ordered BaSi1.25Ge0.75 in R3 | PET-OMAD-S (machine-learned potential) | bulk modulus 49 GPa
ordered Zr0.5Ti0.5Ge2O6 in C2, neutral vacant O site (VO) (site 2 of 6), 36-atom supercell, elemental reference states | LDA (remark: doubtful: it includes the strain energy of another functional's geometry) | formation energy 4.84 eV
Co8Sn in I4/mmm, (101) slab, 9.7 Å thin film | r2SCAN+rVV10 | calculated band gap 0.00 eV
Ca2Cu3, thin film exposing the (10-10) face, approximately 11 Å thick | PBEsol | work function 3.17 eV
Al3Au3S5Se in Cm | HSE06 | mean distance from S to its 4 nearest neighbours 2.390 Å | mean distance from Se to its 4 nearest neighbours 2.476 Å
CaCdI4 in C2/m, sheet, 1 layer | LDA | ionization energy 6.69 eV
Y5PtAu4 in P4/mmm, (110) surface, 7.5 Å film | PET-OMat-S (machine-learned potential) | surface energy 0.88 J/m²
Ca2MnV2O8 in C2/m | HSE06 | mean distance from V to its 4 nearest neighbours 1.870 Å | mean distance from Mn to its 4 nearest neighbours 1.880 Å